gas-phase dissociative electron attachment e⁻ + Ru(acac)2 → Ru(acac) + acac⁻, acac: acetylacetonato | B2GP-PLYP-D3(BJ)//ωB97X-D3(BJ) (remark: not checked against measurements; a ground state's spin is unsure) | thermochemical onset at 0 K: 1.88 eV
CFBr2 + Cl⁻ channel of DEA to gaseous CFClBr2 | r2SCAN-D4//ωB97X-D3(BJ) (remark: not checked against measurements) | thermochemical onset at 0 K: -0.55 eV
gas-phase dissociative ionization e⁻ + Ru(EtCp)(CO)2 → Ru(EtCp)(CO) + CO⁺ + 2 e⁻ | PBE0-D3(BJ)//ωB97X-D3(BJ) (remark: not checked against measurements) | thermochemical onset at 0 K: 16.40 eV
CHF2CF2CHF + H⁻ channel of DEA to gaseous CHF2CF2CH2F, parent molecule: 1,1,2,2,3-pentafluoropropane | r2SCAN-D4//ωB97X-D3(BJ) (remark: not checked against measurements) | thermochemical onset at 0 K: 3.36 eV
gas-phase dissociative electron attachment e⁻ + MoO2(Me-amd) → MoO2 + Me-amd⁻, Me-amd: N,N'-dimethylacetamidinato | ωB97M-V//ωB97X-D3(BJ) (remark: not checked against measurements) | thermochemical onset at 0 K: 3.40 eV
gas-phase dissociative electron attachment e⁻ + SiMeCl3 → SiCl3 + CH3⁻ | r2SCAN-D4//ωB97X-D3(BJ) (remark: not checked against measurements) | thermochemical onset at 0 K: 3.80 eV
dissociative (e,2e) ionization of gas-phase As(CF3)3 to CF3⁺ and neutral As(CF3)2 | PBE0-D3(BJ)//ωB97X-D3(BJ) (remark: not checked against measurements) | thermochemical onset at 0 K: 11.55 eV
electron-induced dipolar dissociation of gaseous BFBr into Br⁻ and BF⁺ | ωB97M-V//ωB97X-D3(BJ) (remark: not checked against measurements) | thermochemical onset at 0 K: 9.76 eV
Br atom elimination from TeO2Br2 upon gas-phase electron capture to leave the TeO2Br⁻ anion | ωB97M-V//ωB97X-D3(BJ) (remark: not checked against measurements) | thermochemical onset at 0 K: -2.83 eV
the gas-phase dissociative ionization e⁻ + SiFClI2 → SiClI2 + F⁺ + 2 e⁻ | PBE0-D3(BJ)//ωB97X-D3(BJ) (remark: not checked against measurements) | thermochemical onset at 0 K: 23.45 eV
gas-phase dissociative electron attachment e⁻ + BCl(NMe2) → BCl⁻ + NMe2 | B2GP-PLYP-D3(BJ)//ωB97X-D3(BJ) (remark: not checked against measurements) | thermochemical onset at 0 K: 3.85 eV
SiFBr + Br⁻ channel of DEA to gaseous SiFBr2 | ωB97M-V//ωB97X-D3(BJ) (remark: not checked against measurements) | thermochemical onset at 0 K: -1.37 eV